{"compound": "amorphous indium gallium zinc oxide with an atomic ratio of In:Ga:Zn = 1:1:2", "system": "O atom (bonded to 1 In, 1 Ga and 2 Zn; 3.23 Å from the defect) at interstitial H (charge +1; as a hydroxyl; nearest metals Zn at 2.4 Å, Zn at 2.6 Å, Zn at 2.8 Å, Ga at 2.9 Å and In at 3.0 Å)", "method": "DFT (r2SCAN)", "remark": "not checked against measurements; a learned potential made the glass; includes a lasting rearrangement of the glass; without the cell's charged background, about 0.2 eV higher per unit of positive charge; with the core hole its sign may differ", "O 1s binding energy shift in the initial-state approximation, relative to the O mean in the pristine film [eV]": 0.35, "O 1s binding energy shift in the initial-state approximation, relative to the same atom without the defect [eV]": -0.12}
{"compound": "amorphous gallium-zinc oxide (2:1 Ga:Zn)", "system": "O atom (bonded to 2 Ga and 1 Zn; 3.59 Å from the defect) at an O vacancy (charge +2; the missing O was bonded to 2 Ga and 2 Zn; nearest metals Ga at 2.1 Å, Zn at 2.2 Å, Ga at 2.4 Å, Ga at 3.5 Å and Zn at 3.5 Å)", "method": "DFT (r2SCAN)", "remark": "not checked against measurements; a learned potential made the glass; includes a lasting rearrangement of the glass; without the cell's charged background, about 0.2 eV higher per unit of positive charge; with the core hole its sign may differ", "O 1s binding energy shift in the initial-state approximation, relative to the O mean in the pristine film [eV]": 0.18, "O 1s binding energy shift in the initial-state approximation, relative to the same atom without the defect [eV]": -0.31}
{"compound": "amorphous indium-gallium oxide (1:1 In:Ga)", "system": "O atom (bonded to 4 In; 2.83 Å from the defect) at an O vacancy with one H 2.6 Å away (charge -1; as H on metal; the missing O was bonded to 2 In and 1 Ga; the metals nearest to the vacant site are Ga at 1.6 Å, In at 1.9 Å, In at 2.0 Å, Ga at 3.6 Å and In at 3.7 Å)", "method": "DFT (r2SCAN)", "remark": "not checked against measurements; a learned potential made the glass; metals trap two of the electrons, and in HSE06 such forms are almost never as stable as charge +1; without the cell's charged background, about 0.2 eV higher per unit of positive charge; with the core hole its sign may differ", "O 1s binding energy shift in the initial-state approximation, relative to the O mean in the pristine film [eV]": -0.04, "O 1s binding energy shift in the initial-state approximation, relative to the same atom without the defect [eV]": -0.18}
{"compound": "amorphous indium gallium zinc oxide with an atomic ratio of In:Ga:Zn = 2:1:3", "system": "O atom (bonded to 1 In, 1 Ga and 2 Zn; 3.90 Å from the defect) at interstitial H (charge +1; as a hydroxyl; nearest metals In at 2.5 Å, In at 2.6 Å, Ga at 2.6 Å, Zn at 2.7 Å and In at 2.7 Å)", "method": "DFT (r2SCAN)", "remark": "not checked against measurements; a learned potential made the glass; without the cell's charged background, about 0.2 eV higher per unit of positive charge; with the core hole its sign may differ", "O 1s binding energy shift in the initial-state approximation, relative to the O mean in the pristine film [eV]": 0.41, "O 1s binding energy shift in the initial-state approximation, relative to the same atom without the defect [eV]": 0.20}
{"compound": "amorphous indium gallium zinc oxide with an atomic ratio of In:Ga:Zn = 10:1:1", "system": "O atom (bonded to 3 In; 2.71 Å from the defect) at an O vacancy (charge 0; the missing O was bonded to 4 In; nearest metals In at 1.5 Å, In at 1.9 Å, In at 2.4 Å, In at 2.6 Å and In at 3.7 Å)", "method": "DFT (r2SCAN)", "remark": "not checked against measurements; a learned potential made the glass; includes a lasting rearrangement of the glass; with the core hole its sign may differ", "O 1s binding energy shift in the initial-state approximation, relative to the O mean in the pristine film [eV]": -0.38, "O 1s binding energy shift in the initial-state approximation, relative to the same atom without the defect [eV]": 0.28}
{"compound": "amorphous indium gallium zinc oxide with an atomic ratio of In:Ga:Zn = 1:4:1", "system": "O atom (bonded to 2 Ga and 1 Zn; to 2 Ga and 2 Zn without the defect; 2.75 Å from the defect) at an O vacancy holding two H (charge +2; as one H on metal and a hydroxyl; the missing O was bonded to 1 In, 1 Ga and 2 Zn; nearest metals Zn at 1.9 Å, Zn at 2.0 Å, Ga at 2.2 Å, In at 2.4 Å and Ga at 3.5 Å)", "method": "DFT (r2SCAN)", "remark": "not checked against measurements; a learned potential made the glass; the structure isn't a minimum in HSE06; without the cell's charged background, about 0.2 eV higher per unit of positive charge; with the core hole its sign may differ", "O 1s binding energy shift in the initial-state approximation, relative to the O mean in the pristine film [eV]": 0.23, "O 1s binding energy shift in the initial-state approximation, relative to the same atom without the defect [eV]": -0.19}
{"compound": "amorphous indium gallium zinc oxide with an atomic ratio of In:Ga:Zn = 3:1:1", "system": "O atom (bonded to 4 In; 2.65 Å from the defect) at an O vacancy (charge 0; the missing O was bonded to 2 In and 2 Zn; nearest metals Zn at 1.5 Å, In at 1.9 Å, In at 2.3 Å, Zn at 2.3 Å and Zn at 3.5 Å)", "method": "DFT (r2SCAN)", "remark": "not checked against measurements; a learned potential made the glass; it may ionize in a larger cell; with the core hole its sign may differ", "O 1s binding energy shift in the initial-state approximation, relative to the O mean in the pristine film [eV]": 0.30, "O 1s binding energy shift in the initial-state approximation, relative to the same atom without the defect [eV]": 0.19}
{"compound": "amorphous indium-gallium oxide (1:5 In:Ga)", "system": "O atom (neighbours Ga at 1.78 Å (which has 4 O), Ga at 1.85 Å (5 O), Ga at 2.03 Å (5 O)), defect-free, quenched sample 3", "method": "DFT (r2SCAN)", "remark": "not checked against measurements; a learned potential made the glass", "O 1s binding energy shift in the initial-state approximation, relative to the O mean in the pristine film [eV]": 0.11}